Simulation summary

[r²SCANh] orthorhombic Mg3Se4Zn (space group Pmn21, No. 31): ε(0) = 7
[r2SCAN] 1:2 ordered perovskite Ba3MgNb2O9: ε(0) = 39; vs experimental value: static permittivity = 32 (perovskite, ceramic, 2 mol% Mn added, at 9.9 GHz)
[r²SCAN+U] rhombohedral La2NiO6Zn (space group R-3, No. 148): ε(0) = 26
[r²SCAN+rVV10] rhombohedral InNaSe2 (space group R-3m, No. 166): ε(0) = 15